Simulation summary

Calculations on Ca2LaNbO6 (Fm-3m) with GGA-PBEsol yield a volume of 15 Å³ per atom.
With LDA, we obtain for trigonal Ge$_3$C (P3m1, #156) (at 12 GPa) a volume of 15 Å³ per atom.